Computed values

formula, system, method, remark, result
bare Cu(111), "reaction Ru(tmm)(CO)3 → Ru(tmm)(CO)2* + CO* (Ru(tmm)(CO)3 = tricarbonyl(trimethylenemethane)ruthenium) at a full inhibitor layer of CF3COOH (bound by CF3COOH → C2O2F3* + ½ H2; 6.1 per nm²), 1.48 nm² cell, gas at 10 Pa", transition-state theory on r2SCAN+rVV10, "not checked against measurements; a surface atom is drawn up, over an unknown barrier; an unconfirmed saddle; with estimated vibrations", "lg(A/s⁻¹) for the forward reaction of the adsorbed reactant, T = 250 °C 12.6; log10[k(250 °C)/s⁻¹] for the adsorbed precursor state reacting -8.7"
clean W(110), "reaction MoCl5 → MoCl4* + Cl* at a full inhibitor layer of butanethiol (bound by BuSH → C4H9S* + ½ H2; 6.1 per nm²), cell footprint 1.48 nm², gas pressure set to 10 Pa", transition-state theory on r2SCAN+rVV10, "not checked against measurements; each molecule is taken to wait as the bound ion; from a constrained structure, not a true saddle; the adsorbed precursor is ionized, so this holds only at about one per cell; the inhibitors move aside, over an unknown barrier; the top may be a constrained point on the way into the layer; with estimated vibrations", "lg(A/s⁻¹) for the forward reaction of the adsorbed reactant, T = 400 °C 12.2; log10[k(400 °C)/s⁻¹] for the adsorbed precursor state reacting -13.4"